{"compound": "breyite (monocalcium silicate)", "space_group": "No. 2", "system": "hydrogen substitutional on oxygen (HO) (site 1 of 9), 1 of 36 replaced", "method": "DD-RSH-CAM", "remark": "doubtful", "total spin moment per cell [μ_B]": 0.500, "highest spin moment of any atom [μ_B]": 0.040}
{"compound": "Hf₃Cu (110) surface", "space_group": "No. 123", "system": "d_slab = 11.0 Å", "method": "r2SCAN+rVV10", "DOS within ~0.2 eV of EF [states/eV per atom]": 1.136}
{"compound": "ScNbO₄ (scandium orthoniobate)", "space_group": "No. 88", "method": "r2SCAN", "atomic volume [Å³ per atom]": 11.0}
{"compound": "Co₃Pt₄Ni", "space_group": "No. 139", "system": "neutral antisite nickel on the cobalt sublattice (NiCo) (next to 4 Ni and 8 Pt), 32-atom supercell, referenced to the pure elements", "method": "PBEsol", "defect formation energy [eV]": -0.13}
{"compound": "Mg₂Pb₃S₃Se₂", "space_group": "No. 160", "method": "PBEsol", "remark": "without LO-TO splitting", "highest phonon wavenumber at q = 0 (without LO–TO splitting) [cm⁻¹]": 289}
{"compound": "WMo3SSe7", "space_group": "P3m1", "system": "neutral Se vacancy (site 2 of 7), 36-atom cell, from the pure elements", "method": "PET-OMat-S (machine-learned potential)", "remark": "doubtful: it includes the strain energy of another functional's geometry", "defect formation energy [eV]": 2.93}
{"compound": "ordered PtSe₁.₆Te₀.₄", "space_group": "No. 164", "system": "neutral vacant platinum site (VPt) (site 2 of 3), 45-atom supercell, referenced to the pure elements", "method": "r2SCAN+D3(BJ)+SOC", "remark": "doubtful: it includes the strain energy of another functional's geometry", "defect formation energy [eV]": 2.08}
{"compound": "CoSn", "system": "(101̄0) thin film, thickness ≈ 10 Å, Si substituted for the outermost Sn", "method": "rev-vdW-DF2", "calculated energy gap [eV]": 0.00}
{"compound": "Ag2SnTe3", "space_group": "Cmc21", "system": "(110) surface, 6.7 Å film", "method": "PBEsol", "E_surf [J m-2]": 0.25}
{"compound": "MnZnGa₂", "space_group": "No. 123", "system": "rhenium substitutional on manganese (ReMn), 1 of 8 replaced", "method": "PBEsol+DMFT", "largest long-lived d-shell local moment in the paramagnetic state [μ_B]": 2.723, "largest instantaneous d-electron local moment [μ_B]": 3.042}
{"compound": "Ba₄TeI₄", "space_group": "No. 12", "method": "r2SCAN", "DOS within ~0.2 eV of EF [states/eV per atom]": 0.435, "G_Hill [GPa]": 8.29, "Young's modulus E in the Hill approximation [GPa]": 20.96, "Hill-averaged Poisson ratio": 0.264, "polycrystalline longitudinal sound velocity [km/s]": 2.354, "polycrystalline transverse sound velocity [km/s]": 1.333}
{"compound": "CoCu₃ (010) surface", "space_group": "No. 12", "system": "d_slab = 3.7 Å", "method": "HISS", "remark": "doubtful: it includes the strain energy of another functional's geometry", "E_surf [J m-2]": 1.28}
{"compound": "Sn₂PtS₆", "space_group": "No. 12", "system": "free-standing 2D crystal, number of layers: 2", "method": "rVV10", "remark": "doubtful", "electron band mass [m0]": 0.45}
{"compound": "LaRuFeP₂ (100) surface", "space_group": "No. 119", "system": "d_slab = 9.8 Å", "method": "PBEsol", "E_surf [J m-2]": 1.89}
{"compound": "Pd3Ni3Ge2Si", "space_group": "P-62m", "system": "(10-10) surface, 10.7 Å film", "method": "r2SCAN", "calculated energy gap [eV]": 0.00}
{"compound": "CuInSiTe4", "space_group": "I-4", "system": "S substituting for Te, 1 in 20", "method": "r2SCAN+SOC", "remark": "doubtful: it includes the strain energy of another functional's geometry", "substitution energy [eV]": -0.60}
{"compound": "Y3Cu4Zn2", "space_group": "C2/m", "system": "(110) surface, 3.9 Å film", "method": "r2SCAN", "E_surf [J m-2]": 1.44}
{"compound": "HgZn₂S₃", "space_group": "No. 44", "method": "MACE-MPA-0 (machine-learned potential)", "atomic volume [Å³ per atom]": 22.2}
{"compound": "Rb₂AuCuTe₂ (010) surface", "space_group": "No. 12", "system": "d_slab = 8.1 Å", "method": "PET-OMAD-S (machine-learned potential)", "E_surf [J m-2]": 0.25}
{"compound": "CoSe (cobalt monoselenide)", "system": "free-standing 2D crystal", "method": "PBEsol", "workfunction [eV]": 4.41}
{"compound": "LaZn₂GaGe", "space_group": "No. 67", "system": "antimony substitutional on germanium (SbGe), 1 of 6 replaced", "method": "PBEsol", "DOS within ~0.4 eV of EF [states/eV per atom]": 0.304}
{"compound": "MgMn₂F₆ (0001) surface", "space_group": "No. 148", "system": "d_slab = 10.1 Å", "method": "SCAN+rVV10", "ionization potential [eV]": 6.46}
{"compound": "CaY2O2", "space_group": "I4/mmm", "system": "(101) surface, 11.3 Å film", "method": "MS-PBEl", "remark": "doubtful", "DOS within ~0.2 eV of EF [states/eV per atom]": 0.621}
{"compound": "2H-NbS2", "space_group": "P63/mmc", "system": "Y substituting for Nb, 1 in 8", "method": "mBEEF", "remark": "doubtful: it includes the strain energy of another functional's geometry", "substitution energy [eV]": -0.55}
{"compound": "GaAlSb2", "space_group": "C222", "system": "Se substituting for Sb, 1 in 16", "method": "r2SCAN+D3(BJ)-ATM", "remark": "doubtful: the cells may differ in a second way, such as a distortion that only some of them made, so their differences needn't come from the stated change", "substitution energy [eV]": -0.65}
{"compound": "Ta4Se9S3", "space_group": "Pm", "method": "r2SCAN+D3(BJ)", "DOS within ~0.4 eV of EF [states/eV per atom]": 0.187, "TaSe₃–TaS₃ mixing energy (P21/m endmembers as reference) [meV/atom]": 6.733}
{"compound": "V₃Mn₂Al₂", "space_group": "No. 166", "method": "PET-OMat-S (machine-learned potential)", "G_Hill [GPa]": 84.42, "Young's modulus E in the Hill approximation [GPa]": 215.1, "elastic stiffness constant C11 [GPa]": 292.7, "elastic stiffness constant C12 [GPa]": 109.6, "elastic stiffness constant C13 [GPa]": 81.42, "elastic stiffness constant C33 [GPa]": 297.4}
{"compound": "NbCoTe₂", "space_group": "No. 156", "system": "neutral antisite niobium on the tellurium sublattice (NbTe) (4-fold site), cell size N_atoms = 36", "method": "r2SCAN+rVV10", "displacement d_max of the most displaced host atom [Å]": 0.089}
{"compound": "Nb6CuAsP", "space_group": "P-6", "method": "PBEsol", "enthalpy of formation [eV/atom]": -0.41}
{"compound": "LaCo₂SiP (100) surface", "space_group": "No. 107", "system": "d_slab = 3.9 Å", "method": "PBEsol", "total magnetic moment per atom [μ_B/atom]": 0.00}
{"compound": "ZrIrCoZn", "space_group": "No. 216", "system": "manganese substitutional on iridium (MnIr), 1 of 8 replaced", "method": "r2SCAN+rVV10", "remark": "doubtful: the cells may be in different spin or electronic states, so their differences needn't come from the stated change", "DOS within ~0.4 eV of EF [states/eV per atom]": 0.511, "total spin moment per cell [μ_B]": 6.21}
{"compound": "CdHgZn₅Te₇", "space_group": "No. 160", "method": "r2SCAN", "lattice constant a [Å]": 4.406, "c-axis length [Å]": 76.02}